compound	symmetry	case	method	result
TiCu2Ga	Fm-3m	-	DFT (PBEsol)	electronic density of states near the Fermi level (within about 0.4 eV) 0.435 states/eV per atom
InGa3PAs3	P1	Be_Ga defect (next to 3 As and 1 P), 1 out of 12	DFT (r2SCAN)	substitution energy E_sub 0.8 eV
TaCo2Al	Fm-3m	Mn_Co defect, 1 out of 16	DFT (PBEsol)	electronic density of states near the Fermi level (within about 0.4 eV) 0.534 states/eV per atom; spin polarization near EF 9.72 %; net spin magnetisation per cell 13.68 μB; largest single-site spin moment (m_max) 1.049 μB
LaAuZn2Si (010)	Imm2	12.7 Å thin film	r2SCAN+SOC	electronic density of states near the Fermi level (within about 0.2 eV) 0.405 states/eV per atom